Calculated properties

r2SCAN meta-GGA run on Lu14O47Si14 (space group P1, #1) finished: magnetic moment = 0.00 μB per atom
r2SCAN+rVV10 run on Al2GaGeIr4Rb (space group I4mm, #107) finished: magnetic moment = 0.00 μB per atom
r2SCAN+rVV10 run on Bi17Se2 (space group R-3m) finished: magnetic moment = 0.00 μB per atom
r2SCAN meta-GGA run on InNa2ScSe4 (space group R-3m, #166) finished: magnetic moment = 0.00 μB per atom
r2SCAN meta-GGA run on Hf2LiS6Sc (space group P-31m, #162) finished: magnetic moment = 0.00 μB per atom
r2SCAN meta-GGA run on As2O7Ti (space group C2/c, #15) finished: magnetic moment = 0.00 μB per atom
r2SCAN+rVV10 run on Cd3Ti (space group P-6m2, #187) finished: magnetic moment = 0.35 μB per atom
r2SCAN+rVV10 run on InCl (space group Cmcm) finished: magnetic moment = 0.00 μB per atom
r2SCAN meta-GGA run on As4F30SiY2 (space group C2/m, #12) finished: magnetic moment = 0.00 μB per atom
HSE06+D3 run on BiI2Li4SbSr2 (space group R3m, #160) finished: magnetic moment = 0.00 μB per atom
r2SCAN meta-GGA run on Mn13Si3 (space group P4mm) (remark: the magnetic order is undecided) finished: magnetic moment = 0.00 μB per atom
r2SCAN+rVV10 run on Ag2MnO4Si (space group Pmn21, #31) finished: magnetic moment = 0.00 μB per atom
r2SCAN meta-GGA run on Ag27In4Ni (space group Pm-3m, #221) finished: magnetic moment = 0.00 μB per atom
r2SCAN+rVV10 run on CsCuO3Sn (space group Cmcm, #63) finished: magnetic moment = 0.00 μB per atom
r2SCAN+rVV10 run on SnTe36Zn35 (space group P3m1, #156) finished: magnetic moment = 0.00 μB per atom
r2SCAN+rVV10 run on STl (space group Immm, #71) finished: magnetic moment = 0.00 μB per atom
r2SCAN+D4 run on BH3NO4P (space group P3, #143) finished: magnetic moment = 0.00 μB per atom
r2SCAN meta-GGA run on Hf2As4O13 (space group P21) finished: magnetic moment = 0.00 μB per atom
r2SCAN meta-GGA run on YNb3O6 (space group R-3) finished: magnetic moment = 0.00 μB per atom
DFT (PBEsol) run on Ca2Cu2Zn (space group Immm) finished: magnetic moment = 0.00 μB per atom
r2SCAN+rVV10 run on Ir12K5Si12Th4 (space group Cmmm, #65) finished: magnetic moment = 0.00 μB per atom
r2SCAN meta-GGA run on Ba5(AsO4)3F (space group P63/m) finished: magnetic moment = 0.00 μB per atom
r2SCAN meta-GGA run on Be2Cu2Ni (space group I4/mmm, #139) finished: magnetic moment = 0.00 μB per atom
r2SCAN meta-GGA run on Ag4Al3Cd (space group P3m1, #156) finished: magnetic moment = 0.00 μB per atom
r2SCANh run on O48PdTi15Zn16 (space group R3, #146) finished: magnetic moment = 0.00 μB per atom
r2SCAN meta-GGA run on LiNb6O12 (space group P1, #1) (remark: the magnetic order is undecided) finished: magnetic moment = 0.01 μB per atom
r2SCAN meta-GGA run on P3Pd5Sr (space group Cmcm, #63) finished: magnetic moment = 0.00 μB per atom
vdW-DF-cx run on Ba3Cu4P2 (space group P-3m1, #164) finished: magnetic moment = 0.00 μB per atom
r2SCAN meta-GGA run on AlGa3Mo (space group R-3m, #166) finished: magnetic moment = 0.00 μB per atom
r2SCAN meta-GGA run on Rh7Sn (space group Fm-3m, #225) finished: magnetic moment = 0.00 μB per atom
r2SCANh run on Be8InTe12Zn3 (space group P1, #1) finished: magnetic moment = 0.00 μB per atom
r2SCAN+rVV10 run on GaHg2LiTe4 (space group I-4, #82) finished: magnetic moment = 0.00 μB per atom